Calculated properties

VLa2CaO6 [P21/c] by HSE → calculated energy gap 2.7 eV
BaRhZn [P-6m2] by r²SCAN → absorptive part of the interband relative permittivity at 0.5 eV 8.4, absorptive part of the interband relative permittivity at 0.75 eV 7.8, absorptive part of the interband relative permittivity at 1 eV 13, absorptive part of the interband relative permittivity at 1.25 eV 23, absorptive part of the interband relative permittivity at 1.5 eV 21, absorptive part of the interband relative permittivity at 2 eV 16